α-cristobalite SiO2(101) with 4.9 single silanols per nm², reaction O-H* + AlHMe2 → O-AlMe2* + H2 (first ligand exchange), 1.63 nm² cell
functional: RPBE//r²SCAN+rVV10
remark: r2SCAN+rVV10 missed its lab check on barriers
activation energy Ea measured from the adsorbed state: 0.58 eV
relative energy of the TS (separated reactants = 0): -0.02 eV
E(TS) − E(adsorbed products): 1.45 eV

Si(100)-(2×1) passivated with one H per dimer atom (two per dimer), etch step (*Si)2(*SiH)SiH + NH3(g) → (*Si)2SiH(NH2) + *SiH2 (NH3 breaking the Si-Si dimer bond), 1.18 nm² cell
functional: RPBE//r²SCAN+rVV10
remark: r2SCAN+rVV10 missed its lab check on barriers
Ea from the adsorbed state: 1.08 eV
transition-state energy vs. reactants at infinite separation: 1.18 eV
reverse barrier: 0.95 eV
effective activation energy Ea,eff (largest uphill climb from any state to a later one): 1.18 eV